DFT results

EuB$_2$O$_3$F$_2$ (P321) | r2SCAN (remark: the magnetic order is undecided) | site magnetic moment (max.): 6.82 Bohr magnetons | magnetization: 1.05 T | E(lowest non-FM order) − E(FM): 0.0 meV per magnetic atom